At the r2SCAN level, Hf6NbIr5 [Cmmm] shows an imaginary part of the interband dielectric function at 0.5 eV of 69, an imaginary part of the interband dielectric function at 0.75 eV of 47, an imaginary part of the interband dielectric function at 1 eV of 33, an imaginary part of the interband dielectric function at 1.25 eV of 29, an imaginary part of the interband dielectric function at 1.5 eV of 25 and an imaginary part of the interband dielectric function at 2 eV of 23. According to r2SCAN, Ba8 Ga2 Pd1 [C2/m] has an average atomic basin volume of barium from Bader analysis of 39.1 Å3, an average atomic basin volume of palladium from Bader analysis of 51.9 Å3 and an average atomic basin volume of gallium from Bader analysis of 52.5 Å3. At the r2SCAN level, Co1 Ni9 Zr2 [P4/mmm] shows a principal EFG component V_zz at the Co site of -3.17 ×10²¹ V/m², a η of the EFG at Co of 0.00, a magnitude of e²qQ/h at the Co site of 32.1 MHz and a highest nuclear quadrupole resonance frequency of cobalt of 6.89 MHz. According to r2SCAN, YPdCu4 [F-43m] has a ⟨q_Bader⟩(Y) of 1.70 e, a ⟨q_Bader⟩(Pd) of -0.70 e and a ⟨q_Bader⟩(Cu) of -0.25 e. At the r2SCAN level, Ca3 Ga2 In1 Mg3 [P-62m] shows a Ca 3d partial density of states at the Fermi level per eV per Ca atom of 0.41, an In 5s partial density of states at the Fermi level per eV per In atom of 0.028, an In 5p partial density of states at the Fermi level per eV per In atom of 0.81, a Ga 4s partial density of states at the Fermi level per eV per Ga atom of 0.013 and a Ga 4p partial density of states at the Fermi level per eV per Ga atom of 1.00. According to r2SCAN, Ni1 Si3 Y3 [C2/m] has an occupation n_4d per Y atom of 2.2, a band center ε_4d − E_F of occupied Y states of -2.21 eV, an occupation n_3d per Ni atom of 8.9, a band center ε_3d − E_F of occupied Ni states of -2.01 eV, an occupation n_3p per Si atom of 3.0 and a band center ε_3p − E_F of occupied Si states of -2.81 eV. According to r2SCAN, Nb1 Rh2 Sc1 [P4/mmm] has a volume of 16 Å³/atom. At the r2SCAN level, Ni2Pt6Ga [P42/mnm] shows a magnitude of e²qQ/h at the Ga site of 12.3 MHz and a highest nuclear quadrupole resonance frequency of gallium of 6.83 MHz.